Simulation summary

compound & space group & system & method & result \\
\hline
PtTi$_9$O$_{20}$ & Cmmm, orthorhombic & - & DFT (r2SCAN) & bulk modulus K 240 GPa \\
Ti$_9$O$_2$N$_4$(11$\bar{2}$3) & P$\bar{3}$c1, trigonal & - & DFT (r2SCAN) & r²SCAN adsorption energy E$_{ads}$ of molecularly adsorbed H$_2$ -0.51 eV \\
Ba3SrC6 & P-1 & (010) surface & r2SCAN+rVV10 & E$_{vac}$ − E$_{VBM}$ 1.45 eV \\
MnFe3Pt5 & Cm & - & DFT (r2SCAN) & net magnetization 1.67 μB/atom \\